Computed values

Compound, System, Functional, Remark, Nuclear quadrupole coupling constant of ¹⁷O [MHz], Voronoi atomic spin population ρ [electrons]
ferroelectric orthorhombic HfO2, "Ta_Hf–Al_Hf complex, charge +1, spin 1/2, about C1 symmetry, nucleus: O with 1 Al at 1.95 Å and 2 Hf at 2.33 to 2.46 Å, with the most spin", r2SCAN on HSE06 geometries, the electron may be partly the host's own, -11.2, 0.709